DFT results

Task: estimate the HSE06 result for Al on Sn's site next to Zn on Sn's site in rutile SnO2 (P42/mnm) (charge -2, spin 1/2, about Cs symmetry, nucleus: Sn with 6 O at 1.99 to 2.12 Å, 3.67 Å from the atom with the most spin) (remark: the isotropic part lacks core polarization).
Answer: isotropic component of the tin-119 hyperfine tensor 12.1 MHz and anisotropic ¹¹⁹Sn hyperfine coupling constant b (A∥ = a + 2b) -0.46 MHz

Task: estimate the r2SCAN on HSE06 geometries result for Fe on Ga's site next to Sn on Ga's site in beta-Ga2O3 (C2/m) (charge +1, spin 5/2, on the Ga site with 6 O at a mean 2.00 Å and the Ga site with 6 O at a mean 2.00 Å, about C1 symmetry, nucleus: Sn with 6 O at 2.01 to 2.10 Å, part of the defect, 3.19 Å from the atom with the most spin) (remark: the isotropic part lacks core polarization).
Answer: isotropic component of the tin-119 hyperfine tensor 2.25 MHz and anisotropic ¹¹⁹Sn hyperfine coupling constant b (A∥ = a + 2b) -0.76 MHz

Task: estimate the r2SCAN on HSE06 geometries result for Sn_Si-Pt_Si in diamond cubic silicon (Fd-3m) (charge -1, spin 1/2, about C1 symmetry, nucleus: Sn with 3 Si at 2.55 to 2.56 Å and 1 Pt at 2.56 Å, part of the defect, 2.56 Å from the atom with the most spin) (remark: sensitive to the k-mesh; the isotropic part lacks core polarization).
Answer: isotropic component of the tin-119 hyperfine tensor 106 MHz and anisotropic ¹¹⁹Sn hyperfine coupling constant b (A∥ = a + 2b) -1.85 MHz

Task: estimate the r2SCAN on HSE06 geometries result for Sn_Ga-Mn_Ga in α-gallium nitride (charge +1, spin 2, about C1 symmetry, nucleus: Sn with 4 N at 2.02 to 2.05 Å, part of the defect, 3.27 Å from the atom with the most spin) (remark: the isotropic part lacks core polarization).
Answer: isotropic component of the tin-119 hyperfine tensor -44.3 MHz and anisotropic ¹¹⁹Sn hyperfine coupling constant b (A∥ = a + 2b) -1.78 MHz

Task: estimate the DD-PBE0 on HSE06 geometries result for Cu_i-Sn_Si in α-quartz silica (P3_221) (charge +2, spin 1/2, about C1 symmetry, nucleus: Sn with 4 O at 1.86 to 2.00 Å, part of the defect, 2.98 Å from the atom with the most spin) (remark: the isotropic part lacks core polarization).
Answer: isotropic component of the tin-119 hyperfine tensor 26.1 MHz and anisotropic ¹¹⁹Sn hyperfine coupling constant b (A∥ = a + 2b) -1.13 MHz

Q: What does HSE06 give for Sn_Ga-Li_Zn in IGZO (P2/m) (Ga and Zn ordered in rows, charge +1, spin 1/2, about C1 symmetry, nucleus: Sn with 5 O at 1.96 to 2.08 Å, part of the defect, 4.14 Å from the atom with the most spin) (remark: the isotropic part lacks core polarization)?
A: The isotropic component of the tin-119 hyperfine tensor is 9.61 MHz and the anisotropic ¹¹⁹Sn hyperfine coupling constant b (A∥ = a + 2b) is -0.42 MHz.

Q: What does HSE06 give for a Sn_Y center in C-type yttrium oxide (charge -2, spin 1/2, on the Y site with 6 O at a mean 2.28 Å, about C3 symmetry, nucleus: Sn with 3 O at 2.39 to 2.40 Å, part of the defect and with the most spin) (remark: this charge is never the stable one; the isotropic part lacks core polarization)?
A: The isotropic component of the tin-119 hyperfine tensor is 755 MHz and the anisotropic ¹¹⁹Sn hyperfine coupling constant b (A∥ = a + 2b) is -431 MHz.